Simulation summary

the reaction cyclo[C(C(CH3)2)CHCHC(CH3)CHCH]* + O* → cyclo[C(C(CH2)(CH3))CHCHC(CH3)CHCH]* + OH* on Ru(0001) was studied in RPBE//rev-vdW-DF2 (remark: not checked against measurements), where its reaction energy at infinite separation of the adsorbed species equals 0.36 eV. The etch step (*Ge)GeBr3 → *GeBr + GeBr2(g) (GeBr2 leaving; once the site has reacted with 2 Br2) on Ge(100)-2×1 with the dangling bond of every dimer atom saturated by one Br (computational cell spanning 1.28 nm² in the surface plane) was studied in r2SCAN+rVV10 (remark: not checked against measurements; includes the strain of a crowded layer; may include the relief of strain in an etched pit; other bonds change too), where its reaction energy (to the adsorbed products, before desorption) equals -0.59 eV.